Simulation summary

We ran DFT-r2SCAN on the Σ9(221)[1-10] STGB in CsCl-type RuAl with Co substituted for Al (solute coverage 1.25 atoms/nm²) (remark: the functionals differ on the solute's moment) and found that its Co impurity moment is 1.88 μB.
When the Co-doped Σ5 (001) twist grain boundary of fcc Cu (substitutional at Cu site, 1.56 solute atoms/nm²) is calculated with DFT (LDA), the Co impurity moment is 1.38 μB.